First-principles data

LAK on r2SCAN geometries run on amorphous InGaZnO4, In atom (neighbours O at 2.16, 2.17, 2.19, 2.20, 2.29 and 2.33 Å; nearest metal Zn at 3.04 Å; 5.35 Å from the defect) at an O vacancy (charge +1; the missing O was bonded to 2 In and 1 Zn; nearest metals In at 1.9 Å, In at 1.9 Å, Zn at 2.9 Å, Zn at 3.4 Å and Ga at 3.6 Å) (remark: not checked against measurements; a learned potential made the glass; the isotropic part lacks core polarization; this form is never the stable one in HSE06) finished: ¹¹⁵In isotropic hyperfine coupling constant = 14.0 MHz, principal ¹¹⁵In hyperfine coupling constant of least magnitude = 13.0 MHz, intermediate-magnitude principal value of the ¹¹⁵In hyperfine tensor = 13.2 MHz, largest-magnitude principal value of the ¹¹⁵In hyperfine tensor = 16.0 MHz